Formula & Case & Functional & Remark & Result \\
\hline
gas-phase dissociation Cu(acac)(NMe3) → Cu(acac) + NMe3 & acac: acetylacetonato & r2SCAN-D4//ωB97X-D3(BJ) & not checked against measurements & bond dissociation energy (BDE) at 0 K 1.44 eV \\
homogeneous gas reaction in which Al(C$_2$H$_5$)$_2$F and Zn(C$_2$H$_5$)$_2$ swap ligands to yield Al(C$_2$H$_5$)$_3$ and Zn(C$_2$H$_5$)F & - & collision-limit rate theory on CCSD(T)//ωB97X-D3(BJ) & not checked against measurements; no saddle was found, and the real rate may be far lower & upper-bound log₁₀[k$_∞$(100 °C)/(cm³ molec⁻¹ s⁻¹)] -23.8; upper-bound log₁₀[k$_∞$(200 °C)/(cm³ molec⁻¹ s⁻¹)] -20.9; upper-bound log₁₀[k$_∞$(300 °C)/(cm³ molec⁻¹ s⁻¹)] -19.0; upper-bound log₁₀[k$_∞$(400 °C)/(cm³ molec⁻¹ s⁻¹)] -17.6 \\